First-principles data

* Fe adatom on Au(111): r²SCAN+rVV10 distance to the nearest Au atom (at its lowest site) 2.51 Å, height above the clean surface's outermost atom (at its lowest site) 1.75 Å, Bader charge (at its lowest site) 0.67 e, magnitude of its Hirshfeld spin moment (at its lowest site) 3.51 μB, energy in the hcp hollow less that in the fcc hollow 0.047 eV